Computed values

| Crystal | Symmetry | Case | Method | Remark | Result |
|---|---|---|---|---|---|
| ZrAs2O6F2 | P-3m1 | at 6 GPa | rVV10 | doubtful: two programs disagree under rVV10 | softest optical mode frequency at q = 0 (negative if unstable) 44.69 cm-1 |
| NiMn2CoFe2 | P4mm, no. 99 | - | MACE-MPA-0 (machine-learned potential) | - | softest optical mode frequency at q = 0 (negative if unstable) 100.3 cm-1 |
| AuSrSb | P-6m2, no. 187 | - | PBEsol | - | softest optical mode frequency at q = 0 (negative if unstable) 28.10 cm-1 |
| Cu4Zr6TiSc | I4mm, no. 107 | +2.4% (001) biaxial strain | SevenNet-l3i5 (machine-learned potential) | - | softest optical mode frequency at q = 0 (negative if unstable) 44.23 cm-1 |
| InAlGaB2N5 | Cm, no. 8 | - | r²SCAN | - | softest optical mode frequency at q = 0 (negative if unstable) 117.9 cm-1; one-third of the trace of the high-frequency dielectric tensor 5.490; static refractive index n(0) averaged over directions 2.343 |
| NiV5 | Cmmm, no. 65 | 3 GPa | r²SCAN | - | softest optical mode frequency at q = 0 (negative if unstable) 146.1 cm-1 |
| V2MoO8 | Cmm2 | +2% uniaxial strain along [100], other dimensions held | r²SCAN | - | softest optical mode frequency at q = 0 (negative if unstable) -213.0 cm-1; one-third of the trace of the high-frequency dielectric tensor 5.694; static refractive index n(0) averaged over directions 2.386 |
| Ga3PSb2 | P3m1, no. 156 | under +1.5% shear between [0001] and [11-20] | r²SCAN | - | softest optical mode frequency at q = 0 (negative if unstable) 44.06 cm-1 |